First-principles data

rutile hafnia in No. 136, (001) in-plane biaxial strain of +1.6% / PBEsol / hole mass (harmonic mean over directions): 2.116 m_e / energy relative to the unstrained cell: 7.049 meV/atom / mean in-plane stress, positive in tension: 5.897 GPa